amorphous indium gallium zinc oxide with an atomic ratio of In:Ga:Zn = 1:3:6, Ga atom (bonded to 4 O; 3.27 Å from the defect) at interstitial H (charge -1; as H on metal; nearest metals Zn at 1.6 Å, Ga at 2.4 Å, Zn at 2.8 Å, Zn at 2.9 Å and Zn at 3.0 Å); r2SCAN meta-GGA (remark: not checked against measurements; a learned potential made the glass; usually not the lowest form at this charge; without the cell's charged background, about 0.2 eV higher per unit of positive charge; with the core hole its sign may differ); initial-state chemical shift of the Ga 1s binding energy from its mean in the defect-free film: -0.30 eV; ΔEB(Ga 1s, initial state) with respect to the same site in the defect-free cell: -0.01 eV
amorphous indium gallium zinc oxide with an atomic ratio of In:Ga:Zn = 2:3:1, Ga atom (bonded to 5 O; 2.99 Å from the defect) at interstitial H (charge -1; as H on metal; nearest metals Ga at 1.6 Å, Zn at 1.7 Å, Ga at 2.5 Å, Ga at 3.0 Å and In at 3.0 Å); r2SCAN meta-GGA (remark: not checked against measurements; a learned potential made the glass; usually not the lowest form at this charge; includes a lasting rearrangement of the glass; without the cell's charged background, about 0.2 eV higher per unit of positive charge; with the core hole its sign may differ); initial-state chemical shift of the Ga 1s binding energy from its mean in the defect-free film: -0.53 eV; ΔEB(Ga 1s, initial state) with respect to the same site in the defect-free cell: -0.08 eV